| Crystal | Case | Theory | Remark | E<sub>b</sub>/n relative to isolated adatoms (positive = attractive) [eV] | Formation energy per metal atom (reference: bulk metal) [eV] | Cluster binding energy per atom with respect to atoms in vacuum (> 0 if bound) [eV] | Binding energy relative to separate adsorbed clusters of 2 and 2 atoms (positive if bound) [eV] |
|---|---|---|---|---|---|---|---|
| 4-atom tungsten nucleus on the clean α-MoO<sub>3</sub>(010) surface | lowest form found, unreacted with the surface | r2SCAN+rVV10 | this method missed its lab check; an atom lies within the surface; a larger cell may hold a lower, longer shape; rests on an intact structure that is metastable against reacting with the surface | -0.27 | 1.47 | 6.88 | 0.08 |